Computed values

Crystal  Space group  Method  Remark  E$_{f}$ [eV/atom]  expt.
Mo$_{2}$TaW  Immm  GGA-PBEsol  -  -0.10  -
BrClLa$_{2}$O$_{8}$Sb$_{4}$  I4/mmm  SevenNet-0+D3(BJ) (machine-learned potential)  -  -2.12  -
Al$_{2}$Ni$_{2}$Sc  P4/nmm  SevenNet-0 (machine-learned potential)  -  -0.58  -
HgSe$_{2}$Te$_{3}$Zn$_{4}$  R3m  HSE  -  -0.59  -
Pd12Al3Cd  Im-3m  GGA-PBEsol  -  -0.52  -
As$_{7}$BrCuPS$_{7}$  P2$_{1}$/c  r2SCAN+D3(BJ)  -  -0.27  -
Bi$_{4}$Sb$_{2}$Se$_{9}$  C2/m  N12  doubtful: it includes the strain energy of another functional's geometry  -0.33  -
FMnS$_{5}$  P1  rVV10  -  -0.55  -
La$_{8}$S$_{5}$Sb$_{2}$Se  Fmmm  r²SCAN  -  -2.14  -
Al$_{8}$HfMn$_{4}$Sc  P4/mmm  MACE-MPA-0 (machine-learned potential)  -  -0.33  -
Ni$_{3}$Sb$_{2}$Sn$_{2}$  Cm  GAM  doubtful: it includes the strain energy of another functional's geometry  -0.15  -
pyrite-type RuS2  Pa-3  revTPSS  doubtful: it includes the strain energy of another functional's geometry  -0.53  formation enthalpy = -48.1 kcal/mol (298 K)
In$_{2}$Rh$_{3}$Ti  Cmmm  GGA-PBEsol  -  -0.60  -
Cu$_{4}$GaPt  P$\bar{3}$m1  AM05  doubtful: it includes the strain energy of another functional's geometry  -0.14  -
Mg$_{2}$SSe$_{4}$TeZn$_{4}$  Cm  LDA  doubtful: it includes the strain energy of another functional's geometry  -0.76  -
Al$_{3}$Ti$_{5}$  Fmmm  rMS-RPBEl  doubtful: it includes the strain energy of another functional's geometry  -0.29  -
orthorhombic NbO$_{3}$Sr  -  HSE  doubtful: it includes the strain energy of another functional's geometry  -2.88  -
Bi$_{3}$Sc$_{8}$Sn  I4mm  GAM  doubtful: it includes the strain energy of another functional's geometry  -0.29  -
Cu$_{4}$Si$_{4}$YZr  P4/mmm  GGA-PBEsol  -  -0.60  -
Co$_{4}$Hf$_{5}$Zr  P4/mmm  r²SCAN  -  -0.33  -
V2S3  R-3c  MACE-MPA-0 (machine-learned potential)  -  -0.89  -
CN$_{2}$Ti$_{6}$  P4$_{2}$/mnm  r2SCAN+D3(BJ)-ATM  -  -1.28  -
CoPtCu2  I4/mmm  PET-OMat-S (machine-learned potential)  -  0.02  -
Ni2Cu3Al4In  Cm  HSE  doubtful: it includes the strain energy of another functional's geometry  -0.29  -